Crystal  System  Method  Remark  Lower limit of log10 of the uptake rate on oxidized Ru over that on SiOCH at 150 °C  Lower limit of log10 of the uptake rate on oxidized Ru over that on SiOCH at 250 °C  Lower limit of log10 of the uptake rate on oxidized Ru over that on SiOCH at 350 °C  Upper limit of the base-10 logarithm of the uptake rate on oxidised ruthenium relative to SiOCH at 150 °C  Upper limit of the base-10 logarithm of the uptake rate on oxidised ruthenium relative to SiOCH at 250 °C  Upper limit of the base-10 logarithm of the uptake rate on oxidised ruthenium relative to SiOCH at 350 °C
disordered RuO2 layer on Ru(0001), with 3.8 OH per nm² (a model of ruthenium's native oxide) versus methylated amorphous SiO2 (a model of SiOCH), with 2.8 Si-CH3 and 1.4 OH per nm²  initial uptake of tricarbonyl(trimethylenemethane)ruthenium after the inhibitor bis(dimethylamino)dimethylsilane (100 Pa; a full layer wherever it stays), P_prec = 10 Pa  transition-state theory on optB88-vdW//r²SCAN+rVV10 (no better than guessing on published processes)  r2SCAN+rVV10 missed its lab check on sticking probabilities; first steps on ideal surfaces, not a film's selectivity; one patch of a glass that a learned potential made; the limits are for a further step that takes 1 s or no time; the slab may have a lower form; this approach missed its lab check on selectivity; uptake on SiOCH may be too high; uptake on oxidised Ru is rough  -3.6  -3.1  -2.7  2.5  1.9  1.5